Computed values

DFT (LDA) predicts that AgIrS2 [P-3m1, trigonal] (remark: doubtful: it relaxed to a cell whose proportions differ from the given one's by over 8%) has an average ε∞ of 23.64 and a static refractive index n(0) averaged over directions of 4.862.
DFT (r2SCAN) gives MgPb2SnS4 [C2/m, monoclinic] (remark: doubtful) an average ε∞ of 11.88 and a static refractive index n(0) averaged over directions of 3.446.
AK13 predicts that C4H12I4N2 [P-1, triclinic] (at a pressure of 4 GPa) has an average ε∞ of 4.396 and a static refractive index n(0) averaged over directions of 2.097.
DFT-PBEsol gives KSrP [P4/nmm, tetragonal] (remark: doubtful) an average ε∞ of 5.798 and a static refractive index n(0) averaged over directions of 2.408.
DFT-PBEsol gives Li2ThBi2 [P-3m1, trigonal] (remark: doubtful) an average ε∞ of 16.77 and a static refractive index n(0) averaged over directions of 4.095.
DFT-PBEsol predicts that cubic BaZrO3 (initial space group: Pm-3m) has an average ε∞ of 4.935, a static refractive index n(0) averaged over directions of 2.221 and a birefringence Δn (ne − no) of 0.000. As measured, BaZrO3 (Pm-3m) has an electronic permittivity of 4.
EV93 predicts that GaB3N2As2 [Pmm2, orthorhombic] (remark: doubtful) has an average ε∞ of 13.88 and a static refractive index n(0) averaged over directions of 3.725.
AK13 gives ScHOSe [Cmc21, orthorhombic] an average ε∞ of 3.914 and a static refractive index n(0) averaged over directions of 1.978.
DFT-PBEsol gives CdZnS2 [P-4m2, tetragonal] (+1.6% biaxial strain parallel to (110)) (remark: doubtful) an average ε∞ of 6.318 and a static refractive index n(0) averaged over directions of 2.514.
DFT-PBEsol gives CuInBr4 [I-4, tetragonal] (remark: doubtful) an average ε∞ of 4.435 and a static refractive index n(0) averaged over directions of 2.106.
DFT-PBEsol gives AuSb3O6 [P2/m, monoclinic] (remark: doubtful) an average ε∞ of 7.454 and a static refractive index n(0) averaged over directions of 2.730.
DFT-PBEsol predicts that BaSrHfS4 [Cmmm, orthorhombic] (remark: doubtful) has an average ε∞ of 7.373 and a static refractive index n(0) averaged over directions of 2.715.